Computed values

Calculations on the aqueous cleavage of the Si-O bond of SiF3-OH by H3PO4 (3 further explicit waters, etchant at 1 mol/L, associative path) with ωB97M-V/SMD//B3LYP-D4 (remark: this method missed its lab check; rough, as its top isn't a saddle) yield a gas-phase electronic component of the free-energy barrier at 25 °C of -68.6 kJ mol⁻¹, a continuum solvation contribution to the Gibbs energy of activation at 25 °C of 47.6 kJ mol⁻¹, a zero-point energy contribution to the Gibbs free energy of activation at 25 °C of 7.7 kJ mol⁻¹, a thermal enthalpy component of the free energy barrier at 25 °C of -1.7 kJ mol⁻¹ and an entropic barrier −TΔS‡ at 25 °C of 57.0 kJ mol⁻¹.
Calculations on Si on Ga's site with added H near the interface of Al2O3 on GaN(0001) (3.5 Å into the GaN from interface 1, the Ga face, (0001), of GaN against Al2O3) with r2SCAN (remark: one site in one model; the passivant doesn't stay bonded at the defect; its depth differs with its charge; this method missed its lab check) yield a d(N-H), q = +2 of 1.009 Å, a nitrogen–hydrogen harmonic stretching wavenumber, charge state +2 of 3545 1/cm, an anharmonic ν̃(N–H) stretch, charge state +2 of 3397 1/cm, a harmonic N-D bond-stretching wavenumber, charge state q = +2 of 2590 1/cm and an anharmonically corrected N-D stretch wavenumber for charge state +2 of 2510 1/cm.
Calculations on the recoil ejection of GeCl3 from the surface of chlorine-modified germanium (100) (starting surface: clean, p(2×2) asymmetric dimers, amount added: 9.4 atoms/nm²) (center-of-mass impulse on GeCl3 along the outward normal, with its Ge atom 1.39 Å below the highest atom and 1 Ge-Ge bond to the substrate, cell area 1.28 nm², T = 0 K) with HSE06 on r²SCAN geometries (remark: the same calculation in r2SCAN missed its lab check on differences between elements' cohesive energies) yield an energy required to fully detach neutral GeCl3 without re-optimisation of either fragment of 1.99 eV.
With ωB97M-V//r²SCAN+rVV10, we obtain for the reaction Hf(hfac)2* + F* + Hhfac(g) → Hf(hfac)3* + HF(g) at a top Hf atom (originally bonded to 6 F; already out on the surface, 6.3 Å from its lattice site) on fluorinated monoclinic HfO2(-111), with 18.3 F per nm² (in a rebuilt form of the surface, 1.31 nm² cell) (remark: not checked against measurements; crowded by its periodic images; the surface has many rebuilt forms, and lower ones may exist; the surface is metastable, as it has a lower form) a reaction energy of ligand uptake of 0.28 eV.
Calculations on the aqueous conversion of [Ca(H2SiO4)(H2O)6] (capped octahedral, singlet, ligand bound by 1 O, protonated at O ×2) to [Ca(H3SiO4)(OH)(H2O)6] (dodecahedral, singlet, ligand bound by 1 O, protonated at O ×3) (balanced by liquid water; ligand, in any protonation state: silicate) with LC-ωPBE-D3(BJ)/SMD//B3LYP-D4 with no outer waters (remark: not checked against measurements) yield a ΔG°(25 °C) of 10.1 kJ mol⁻¹.
Calculations on the gas-phase protolysis Rh(EtCp)(CO)2 + CH3CH2OH → Rh(CH3CH2O)(CO)2 + EtCpH (EtCpH: 1-ethylcyclopentadiene) with ωB97M-V//ωB97X-D3(BJ) (remark: this method missed its lab check on activation energies; the saddle lies below the separated products) yield an enthalpic barrier at 298 K from infinitely separated reactants along the singlet reaction path of 99.8 kJ mol⁻¹.
With HSE06-D3(BJ) on r²SCAN+rVV10 geometries, we obtain for a bilayer of GaSe-type Ga2SSe (S-Ga-Ga-Se from the bottom) on H-MoTe2 in AbA BccB stacking (stacking sequence read from the bottom up, capital letters denote anions, lattice-matched by strain) (remark: not checked against measurements) a potential step (top vacuum minus bottom vacuum) of 222.2 mV.
With r²SCAN on r²SCAN+rVV10 geometries, we obtain for the reaction Si-CH3 + CH3OH → Si-OCH3 + CH4 of one molecule with one Si-CH3 bond in hydrogenated amorphous silicon carbide (a-SiC:H, 42 at.% H, Si40C44H60 cell) (3-bond average, typical sites) (remark: the same calculation in r2SCAN+rVV10 missed its lab check on reaction energies; the glass is a bond-switching model) a reaction energy (relative to the gas-phase molecule and pristine glass, by-product in the gas phase, negative if exothermic) of -1.18 eV.
Calculations on B on Si's site near the interface of nitrided SiO2 on the polar faces of 4H-SiC (3.7 Å into the 4H-SiC from interface 1, the Si face, (0001), of 4H-SiC against nitrided SiO2) with HSE06 (remark: one site in one model; shallow levels aren't counted) yield a stable charge state at the VBM of 4H-SiC of 0.00 e and an equilibrium charge state at EF = EC in 4H-SiC of -1 e.
With ωB97M-V/SMD//B3LYP-D4, we obtain for the aqueous cleavage of the Si-O bond of Si(CH3)2(OH)-OH (a cluster model of a low-k organosilicate) by water (3 further explicit waters, in pure water, associative path) (remark: this method missed its lab check) an IM3 adduct electronic energy (vs. free reactants) of 68.1 kJ mol⁻¹, an electronic energy of the fourth transition state relative to the separated reactants (Si-O breaks and 3 H transfers) of 84.2 kJ/mol and an electronic energy of the exit-channel complex relative to the separated-reactant asymptote of -36.3 kJ mol⁻¹.
With HSE06, we obtain for B on Mg's site next to Sc on Mg's site in MgO (space group Fm-3m) (charge +1, spin 1/2, about Cs symmetry, nucleus: Sc with 6 O at 2.04 to 2.19 Å, part of the defect, 3.45 Å from the atom with the most spin) (remark: not checked against measurements; the sign means little, as η is near 1) a CQ(⁴⁵Sc) of 11.0 MHz and an electric field gradient asymmetry parameter of 0.96.
Calculations on V_O with added N near the a-Al2O3/a-InGaZnO4 interface (0.6 Å from interface 1 on the amorphous Al2O3 side) with r2SCAN (remark: one site in one model; the passivant doesn't stay bonded at the defect; includes a wider rearrangement of the stack; its depth differs with its charge; the same calculation in HSE06 missed its lab check) yield a (+4/-1) charge transition level above the VBM of amorphous InGaZnO4 of 1.04 eV.
Calculations on La incorporated on the Hf sublattice (LaHf) in hafnon (hafnium(IV) silicate) (charge 0, spin 1/2, about C1 symmetry, nucleus: O with 1 Si at 1.59 Å, 1 Hf at 2.11 Å and 1 La at 2.45 Å, 2.41 Å from the atom with the most spin) with HSE06 (remark: the defect's images may have set the spin's place) yield a smallest-magnitude principal value of the ¹⁷O hyperfine tensor of 10.6 MHz, a principal component of A(¹⁷O) with the second-largest magnitude of 10.8 MHz, a ¹⁷O A-tensor eigenvalue of largest magnitude of -37.1 MHz and a core-polarisation term of the isotropic ¹⁷O HFCC of 13.3 MHz.
With PBE0-D3(BJ)//ωB97X-D3(BJ), we obtain for the gas-phase abstraction reaction Al(CH3CH(CH3)O)(CH3)2 + CF3 → Al(CH3CH(CH2)O)(CH3)2 + CHF3 a 298 K reaction enthalpy of -10.8 kJ mol⁻¹.
With optB88-vdW//rev-vdW-DF2, we obtain for NiCp(NO) adsorbed on Si-terminated NiSi2(111) precovered with 7.8 H per nm² (slab area 1.15 × 10⁻¹⁴ cm² per cell) (remark: the same calculation in rev-vdW-DF2 missed its lab check on clean surfaces; the layer rearranges into a higher form than its reference, and a lower one may exist) a chemisorption or physisorption energy (negative if bound) of -0.60 eV and a coverage-induced change in adsorption energy from the clean surface (positive if weaker) of 1.11 eV.
Calculations on a surface O atom (bonded to 2 Hf, and to Si of the adsorbate; 1.3 Å below the adsorbate-free surface's top heavy atom) beside intact adsorbed SiMe2Cl2 on a-HfO2 (6.7 OH/nm²) (adsorbate coverage of 0.84 per nm²) with HSE06 ΔSCF on r²SCAN+rVV10 geometries (remark: its lab check passed, but had no case like this; one small patch, and a learned potential made the glass; at best metastable, as a reacted form is lower; a bond of the surface opens) yield an EB(O 1s) (adsorbate-free surface E_vac = 0, calibrated to one experimental line) of 535.75 eV and a ΔBE(O 1s) vs. the substrate peak of 1.40 eV.